Simulation summary

formula; space group; system; method; remark; result
BaSrY2O5; P-1; P-1 order with 100% unlike pairs; hybrid DFT (HSE06); -; volume 16.6 Å³ per atom
Y2SbO2; I4/mmm; -; DFT (PBEsol); -; volume 19.1 Å³ per atom
PbH3BrClF; #62; -; HISS; -; "calculated min. direct gap 4.730 eV; reciprocal of the direction-averaged inverse hole effective mass 2.292 m_e"
GaNaCs2Br6; #225; at the lattice parameters of Cs2NaInBr6; WC; doubtful; reciprocal of the direction-averaged inverse hole effective mass 1.330 m_e
SnAlMn; #129; -; DFT (r2SCAN); -; magnetic moment 0.80 Bohr magnetons per atom
Ga4NP2Sb; #6; -; DFT (r2SCAN); -; N(E) within ~0.2 eV of E_F 0.132 states/eV per atom
CaIrO3-type MgGeO3; -; +1% biaxial strain parallel to (001); rigid-ion Morse (force field); -; "strain energy 2.360 meV atom⁻¹; mean in-plane stress σ_∥ (positive = tensile) 3.905 GPa"
LaIrPdSb2; P4/nmm; -; DFT (PBEsol); -; formation energy per atom -0.83 eV atom⁻¹
ScKSiSe2S2; #4; at the lattice parameters of KYSiSe2S2; hybrid DFT (HSE06); -; "mean nearest-neighbour distance 2.395 Å; average nearest-neighbor distance at the 7-coordinate Sc site 2.812 Å"
Cs2LiMnH6; P-3m1; -; PET-OMat-S (machine-learned potential); -; "elastic stiffness coefficient c44 6.62 GPa; ν (Hill average) 0.237; aggregate compressional wave velocity V_P 3.103 km/s; transverse wave speed c_T in a polycrystalline solid 1.821 km/s; elastic Debye temperature θ_D 235.2 K"
Ga6PtSr; #123; -; optB88-vdW; -; formation energy per atom -0.51 eV atom⁻¹
Cu4CoNb; #216; -; BEEF-vdW; doubtful: the average over energy may be far from the value at the Fermi level itself, and can even change the other way; N(E) within ~0.2 eV of E_F 0.397 states/eV per atom